{"compound": "LaZrSn intermetallic", "space_group": "I4/mmm", "method": "r2SCAN", "E_f [eV atom⁻¹]": -0.67}
{"compound": "CaBeGe (calcium beryllium germanide)", "space_group": "P4/nmm", "system": "no spin", "method": "PBE", "E_f [eV atom⁻¹]": -0.38}